Simulation summary

r²SCAN+rVV10 predicts that a (001)-oriented NaNiSi surface (P4/nmm) (no spin) has a surface energy of 0.34 J/m².
r²SCAN+rVV10 gives a (310)-oriented Tl2AlSe2Br surface (Cccm) a surface energy of 0.28 J/m².